Computed values

monoclinic KLaGeS4 [P2_1], neutral lanthanum vacancy defect, pure-element reservoirs, 28-atom supercell by PBEsol -> formation energy 8.21 eV
trigonal Bi3Te2Se [P-3m1], neutral selenium vacancy defect, pure-element reservoirs, 36-atom supercell by BEEF-vdW (remark: doubtful: it includes the strain energy of another functional's geometry) -> formation energy 1.84 eV